Computed values

Crystal	Space group	Method	Remark	Largest principal value of the conduction-band effective mass tensor [m_0]
AlVO₄	No. 155	r2SCAN+rVV10	or more	50